First-principles data

| formula | system | method | molybdenum–oxygen bond length [Å] | d_min(Mo–Mo) [Å] | upper end of the Mo–Mo bond-length range [Å] | r(Mo_surf–O_ads) [Å] | r(Mo_surf–C_ads) [Å] |
|---|---|---|---|---|---|---|---|
| Mo(110), with half a layer of O in threefold hollows (2×1) | surface Mo atom (bonded to O and 10 Mo, and to O and C of the adsorbate; 1.1 Å below the adsorbate-free surface's top heavy atom) beside intact adsorbed MeCHO, coverage 0.89 per nm² | r2SCAN+rVV10 | 2.09 | 2.59 | 3.20 | 2.06 | 2.36 |